Formula; Functional; Remark; Migration barrier of the pair of substitutional Cl and a vacancy on Mo sites (along [-111]) [eV]; Migration barrier of the pair of substitutional Cl and a vacancy on Mo sites (along [1-45]) [eV]; Migration barrier of the Cl interstitial or interstitialcy (along [-111]) [eV]; Migration barrier of the Cl interstitial or interstitialcy (along [1-45]) [eV]
Cl diffusion along the Σ7 (321)[-111] symmetric tilt grain boundary in bcc Mo; RPBE; the same calculation in r2SCAN missed its lab check; 1.99; 2.14; 0.58; 2.87